Computed values

[r²SCAN] NaYGeSe4 (P2_1): E_f = -1.22 eV atom⁻¹
[r²SCAN] CsCuO (Cmcm): E_f = -1.07 eV atom⁻¹
[rev-vdW-DF2] Hg3SnF6 (P-1): E_f = -1.78 eV atom⁻¹
[r²SCAN] LuPt (Pm-3m): E_f = -1.33 eV atom⁻¹; vs lab value: LuPt (Pnma): formation enthalpy = -236.8 kJ/mol (298 K, high temperature calorimetry)
[r²SCAN] PaZr (Pnma): E_f = 0.10 eV atom⁻¹
[r²SCAN+rVV10] CsScCdPo3 (Cmcm): E_f = -0.94 eV atom⁻¹
[r²SCAN+rVV10] KSrP (P6_3/mmc): E_f = -0.90 eV atom⁻¹
[r²SCAN] Hf3AsSe3 (P63/m): E_f = -1.34 eV atom⁻¹
[r²SCAN] LiCaCu2As2 (P-3m1): E_f = -0.69 eV atom⁻¹
[HSE06] Ba2B3S6Cl (R32): E_f = -1.29 eV atom⁻¹
[r²SCAN+rVV10] KAg2VS4 (I-42m): E_f = -0.77 eV atom⁻¹
[r²SCAN] NbO(PO4) (P4mm): E_f = -2.68 eV atom⁻¹
[HSE06] NaLuO2 (R-3m): E_f = -2.88 eV atom⁻¹
[r²SCAN] PbW2O7 (Fmm2): E_f = -2.04 eV atom⁻¹
[HSE06] Sr2ZnTeO6 (Fm-3m): E_f = -2.04 eV atom⁻¹
[HSE06] CsSbO(OH)4 (I222): E_f = -1.30 eV atom⁻¹
[r²SCAN] TiMo (P4/nmm): E_f = -0.07 eV atom⁻¹
[r²SCAN+rVV10] Li3YBr6 (C2/m): E_f = -1.88 eV atom⁻¹
[r²SCAN] Mo2BH (Cmcm): E_f = -0.20 eV atom⁻¹
[PBEsol] SrNiCuSi (R3m): E_f = -0.42 eV atom⁻¹
[r²SCAN] InAlSiO4 (Pna2_1): E_f = -2.67 eV atom⁻¹
[r²SCAN+rVV10] Hg2BOF3 (P2_1/m): E_f = -2.02 eV atom⁻¹
[r²SCAN] Rb2LiYF6 (Fm-3m): E_f = -3.60 eV atom⁻¹
[HSE06+D3] TlGaNH (P3m1): E_f = -0.12 eV atom⁻¹